At the r²SCAN+rVV10 level, Fd-3m LaRu2(110) on F-43m ScPdSb(110) shows a shortest distance across of 2.47 Å and an interface dipole of -0.41 eV.
At the r²SCAN with HSE06 band edges level, AuAl2 on GaAs(001) (remark: this method failed a lab check: a barrier's change between two contacts on one III–V crystal; this method failed a lab check: a barrier's change between two nitrides or other such compounds on Si or Ge) shows an electron barrier of 0.77 eV and a hole barrier of 0.46 eV.
At the r²SCAN+rVV10 with HSE06 band edges level, the Cmcm BaPdS2(010)/P4_2/mnm titanium dioxide (101) heterojunction shows a valence offset (film less substrate) of 2.00 eV and a conduction offset (film less substrate) of -0.17 eV.
At the DFT-r2SCAN level, N in place of Ge or Si at the interface of Ge on Si(111) (1.95×10¹⁴ per cm²) (remark: another sort of site lies lower) shows an energy relative to the main interface site (as an interstitial, in the interior of Si) of -0.19 eV, an energy relative to the main interface site (in place of Si, in the interior of Si) of 0.08 eV, an energy relative to the main interface site (in place of Si, in the sixth atomic layer of Si) of 0.07 eV, an energy relative to the main interface site (as an interstitial, in the interface) of -0.26 eV, an energy relative to the main interface site (in place of Si, in the second atomic layer of Si) of 0.00 eV and an energy relative to the main interface site (in place of Si, in the first atomic layer of Si) of 0.50 eV.
According to DFT-r2SCAN, Y in Mo at 550 K has a free energy of segregation to grain boundaries of -1.457 eV, a segregation energy at the deepest site of -1.932 eV and a volume added per dissolved atom of 7.679 Å³.
At the r²SCAN+rVV10 level, Cmcm ZrSi2(021) on P63/mmc PtSb(10-10) shows a work of separation of 1.83 J/m², a shortest distance across of 2.31 Å and a contact potential of 0.24 eV.
According to r²SCAN+rVV10 with HSE06 band edges, the R-3m RbLaS2(10-14)/P4mm lead titanate (210) heterojunction has a valence offset (film less substrate) of 0.65 eV and a conduction offset (film less substrate) of 1.22 eV.
At the r²SCAN+rVV10 level, F-43m SiGe(110) on Pnma YCrO3(001) shows a work of separation of 2.06 J/m², a shortest distance across of 1.75 Å and an interface dipole of 1.71 eV.
At the r²SCAN with HSE06 band edges level, Y3Pt/a-HfO2 (remark: a learned potential made the glass; doubtful) shows a hole barrier of 4.595 eV.
At the r²SCAN+rVV10 level, P-42m AgIn5Se8(001) on R-3m KErS2(10-14) shows a work of separation of 0.47 J/m², a shortest distance across of 2.55 Å and an interface dipole of 0.56 eV.
At the r²SCAN+rVV10 level, Pmmn Ag3Sn(001) on I41/amd YSi2(103) shows a work of separation of 1.34 J/m², a shortest distance across of 2.42 Å and a contact potential of 0.09 eV.
According to r²SCAN+rVV10 with HSE06 band edges, the P4/mmm manganese aluminum (001)/F-43m TiPtSn(100) contact (remark: this method failed a lab check: a barrier's change between two metals on one substrate) has an electron barrier of 0.73 eV and a hole barrier of 0.47 eV.